DFT results

With DFT (r2SCAN), we obtain for RbKBa2Sb2 [P-6m2] a density of 4.463 g/cc, a mean nearest-neighbour distance of 3.578 Å, a cell parameter a of 6.070 Å, a unit cell dimension c of 14.99 Å and an average Rb-site bond length (14 nearest neighbors) of 3.953 Å.

With hybrid DFT (HSE06), we obtain for C4H7I2NTe2 [Cc] (+2.4% uniaxial strain along [001]) an average volume per atom of 19.4 A^3/atom.